WC predicts that In3Al2P3As2 (11-20) (R3m, rhombohedral) (film thickness 4.1 Å) (remark: doubtful: it includes the strain energy of another functional's geometry) has a surface energy per unit area of 0.6 J m-2.

PBEsol gives a neutral O vacancy (V_O) in monoclinic sodium hydroxide (calculated in a cell of 24 atoms) a mean outward displacement of first-shell atoms from the defect site of -0.769 Å and a displacement d_max of the most displaced host atom of 0.769 Å.